{"formula": "bare RuAl(110)", "case": "surface Ru atom (bonded to H, 6 Al and 4 Ru, and to S of the adsorbate; 0.2 Å above the adsorbate-free surface's top heavy atom) beside reacted BuSH (split into C4H9S (on Ru) and H (on Ru)), coverage 1.00 per nm²", "xc": "r2SCAN ΔSCF on r2SCAN+rVV10 geometries", "remark": "its lab check passed, but had no case like this; other products may be lower", "Ru 3d5/2 BE shift from the substrate signal [eV]": 0.44, "initial-state Ru 3d5/2 chemical shift referenced to the substrate signal [eV]": 0.48, "Ru 3d5/2 final-state shift vs. the substrate line [eV]": -0.04}